First-principles data

At the B3LYP-D4/C-PCM with no outer waters level, [Ni(H2P2O7)(H2O)5](aq) (octahedral, triplet, ligand bound by 1 phosphoryl O, protonated at phosphoryl O ×2; ligand, in any protonation state: pyrophosphate) shows a bond length from Ni to the ligand's phosphoryl O of 2.057 Å, a shortest Ni–OH2 bond length of 2.093 Å and a longest Ni–O(H2O) bond of 2.102 Å.